Simulation summary

1. Pd7Ge (Fm-3m, cubic), +2.4% biaxial strain in the (001) plane: WC D(E) averaged from about 0.2 eV below to about 0.2 eV above EF 1.306 states/eV per atom
2. InGa2NAsP (Pm, monoclinic): SevenNet-0 (machine-learned potential) ΔHf -0.18 eV per atom
3. In2CuMnS4 (Fmm2, orthorhombic): OFR2 calculated Eg 0.00 eV
4. CsCdCl2Br (P4/mmm): LDA VRH shear modulus G 17.42 GPa, Young's modulus (Voigt–Reuss–Hill average) 45.79 GPa, C11 75.29 GPa, C12 27.56 GPa, C13 22.36 GPa
5. YW4Cu3O12 (Im-3): r²SCAN ΔHf -1.81 eV per atom
6. CuHgAlTe3 (Cm, monoclinic): r²SCAN+SOC mh* (harmonic average over directions) 0.141 m_0
7. H4MnSb3NS6 (R3): PET-OMat-S (machine-learned potential) ΔHf -0.34 eV per atom
8. VMoP2 (P3m1): PET-MAD-S 1.6 (machine-learned potential) VRH shear modulus G 145.3 GPa, Young's modulus (Voigt–Reuss–Hill average) 346.9 GPa, highest Γ-point phonon frequency of the simulation cell 446.4 cm^-1, ΔE relative to the P63/mmc configuration 38.13 meV/atom, isotropic Poisson ratio (VRH) 0.194, polycrystalline longitudinal sound velocity 7.812 km s⁻¹